At the EAM (force field) level, PdNi5 (P-6m2) shows an elastic constant C44 of 46.37 GPa, a Poisson's ratio (Hill average) of 0.320, a longitudinal speed of sound in a polycrystal of 4.958 km/s, a transverse speed of sound in a polycrystal of 2.550 km/s and an elastic Debye temperature of 373.8 K.
According to PET-OMAD-S (machine-learned potential), InAlO3 (#161) has an elastic constant C44 of 88.87 GPa, a Poisson's ratio (Hill average) of 0.269, a longitudinal speed of sound in a polycrystal of 6.979 km/s, a transverse speed of sound in a polycrystal of 3.924 km/s and an elastic Debye temperature of 599.1 K.
At the GGA-PBEsol level, In3Ga3Sb4As2 (#156) shows an elastic constant C44 of 21.26 GPa, a Poisson's ratio (Hill average) of 0.277, a Vickers hardness (empirical estimate) of 3.928 GPa, a longitudinal speed of sound in a polycrystal of 3.883 km/s, a transverse speed of sound in a polycrystal of 2.158 km/s and an elastic Debye temperature of 231.6 K.
At the PET-OMAD-S (machine-learned potential) level, TaZr2CN2 (#107) shows an elastic constant C44 of 109.9 GPa, a Poisson's ratio (Hill average) of 0.268, a longitudinal speed of sound in a polycrystal of 6.764 km/s, a transverse speed of sound in a polycrystal of 3.811 km/s and an elastic Debye temperature of 558.1 K.
According to PET-MAD-S 1.6 (machine-learned potential), CsBaF3 (#161) has an elastic constant C44 of 4.35 GPa, a Poisson's ratio (Hill average) of 0.406, a longitudinal speed of sound in a polycrystal of 2.958 km/s, a transverse speed of sound in a polycrystal of 1.176 km/s and an elastic Debye temperature of 135.9 K.
At the SevenNet-0 (machine-learned potential) level, Pt4Pd3Al (#139) shows an elastic constant C44 of 62.94 GPa, a Poisson's ratio (Hill average) of 0.386, a longitudinal speed of sound in a polycrystal of 3.782 km/s, a transverse speed of sound in a polycrystal of 1.630 km/s and an elastic Debye temperature of 220.3 K.
At the PET-MAD-S 1.6 (machine-learned potential) level, Hg2BeSSe2 (P3m1) shows an elastic constant C44 of 16.66 GPa, a Poisson's ratio (Hill average) of 0.387, a longitudinal speed of sound in a polycrystal of 3.226 km/s, a transverse speed of sound in a polycrystal of 1.385 km/s and an elastic Debye temperature of 161.4 K.
According to PET-OMat-S (machine-learned potential), Cs2TeCl4Br2 (#139) has an elastic constant C44 of 5.59 GPa, a Poisson's ratio (Hill average) of 0.245, a longitudinal speed of sound in a polycrystal of 2.031 km/s, a transverse speed of sound in a polycrystal of 1.180 km/s and an elastic Debye temperature of 116.7 K.
At the PET-MAD-S 1.6 (machine-learned potential) level, ordered In0.8Ga0.2N (#82) shows an elastic constant C44 of 95.48 GPa, a Poisson's ratio (Hill average) of 0.314, a Vickers hardness (empirical estimate) of 9.428 GPa, a longitudinal speed of sound in a polycrystal of 5.820 km/s, a transverse speed of sound in a polycrystal of 3.033 km/s and an elastic Debye temperature of 412.9 K.
At the GGA-PBEsol level, Ca2MgNBi (#123) shows an elastic constant C44 of 63.89 GPa, a Poisson's ratio (Hill average) of 0.183, a longitudinal speed of sound in a polycrystal of 5.038 km/s, a transverse speed of sound in a polycrystal of 3.137 km/s and an elastic Debye temperature of 374.1 K.
According to MACE-MPA-0 (machine-learned potential), Hg2Cu3S3Te2 (#160) has an elastic constant C44 of 11.74 GPa, a Poisson's ratio (Hill average) of 0.386, a longitudinal speed of sound in a polycrystal of 3.145 km/s, a transverse speed of sound in a polycrystal of 1.353 km/s and an elastic Debye temperature of 157.9 K.
According to PET-OMAD-S+D3(BJ) (machine-learned potential), KLi2Bi (#166) has an elastic constant C44 of 11.44 GPa, a Poisson's ratio (Hill average) of 0.080, a longitudinal speed of sound in a polycrystal of 3.205 km/s, a transverse speed of sound in a polycrystal of 2.166 km/s and an elastic Debye temperature of 238.6 K.